Computed values

C4H20B4F2N2O6 (No. 2), 3 GPa by r2SCAN+D3(BJ) (remark: doubtful) -> hole eff. mass (directional harmonic avg.) 5.583 m_0
Ru2Si (No. 194) by LAK -> density of states N(E) averaged over approximately EF ± 0.2 eV 1.246 states/eV per atom